First-principles data

* Rb4OBr2 [I4/mmm, tetragonal]: r2SCAN meta-GGA ε_∞ (r2SCAN) 2.60
* V3LaO9 [P2_1/m, monoclinic]: r2SCAN meta-GGA ε_∞ (r2SCAN) 4.30
* Sc2O2S [P63/mmc]: r2SCAN meta-GGA ε_∞ (r2SCAN) 5.81